- yttrium gallium selenide (YGaSe2) (space group R-3m, #166): r2SCAN+rVV10 EFG tensor eigenvalue Vzz for Y 0.33 ×10²¹ V/m², Y quadrupolar asymmetry parameter ηQ 0.00, EFG tensor eigenvalue Vzz for Ga -0.38 ×10²¹ V/m², Ga quadrupolar asymmetry parameter ηQ 0.00, size of the Ga NMR quadrupolar coupling CQ 1.59 MHz, maximum gallium nuclear quadrupole resonance (NQR) frequency 0.796 MHz
- strontium titanium rhodium phosphide (SrTiRhP2) (space group I-4m2, #119): r2SCAN EFG tensor eigenvalue Vzz for Sr -3.10 ×10²¹ V/m², Sr quadrupolar asymmetry parameter ηQ 0.00, size of the Sr NMR quadrupolar coupling CQ 22.8 MHz, maximum strontium nuclear quadrupole resonance (NQR) frequency 3.80 MHz, EFG tensor eigenvalue Vzz for Ti 4.10 ×10²¹ V/m², Ti quadrupolar asymmetry parameter ηQ 0.00
- TaVB (space group Pnma): r2SCAN EFG tensor eigenvalue Vzz for Ta 7.01 ×10²¹ V/m², Ta quadrupolar asymmetry parameter ηQ 0.05, size of the Ta NMR quadrupolar coupling CQ 537 MHz, maximum tantalum nuclear quadrupole resonance (NQR) frequency 115 MHz, EFG tensor eigenvalue Vzz for V 1.29 ×10²¹ V/m², V quadrupolar asymmetry parameter ηQ 0.33
- BiCdIrO6 (space group P-31c): r2SCAN EFG tensor eigenvalue Vzz for Bi 22.2 ×10²¹ V/m², Bi quadrupolar asymmetry parameter ηQ 0.00, size of the Bi NMR quadrupolar coupling CQ 226 MHz, maximum bismuth nuclear quadrupole resonance (NQR) frequency 37.7 MHz, EFG tensor eigenvalue Vzz for Cd 1.16 ×10²¹ V/m², Cd quadrupolar asymmetry parameter ηQ 0.00